Simulation summary

Cr4NiGaS8 (I-4m2), selenium substitutional on sulfur (next to 3 Cr and 1 Ni), 1 out of 16 / PET-OMat-S (machine-learned potential) / ΔE_sub: 0.41 eV
VPd5 (Cmmm), (010) surface, 22.8 Å film / HISS / net spin moment: 0.26 μB per atom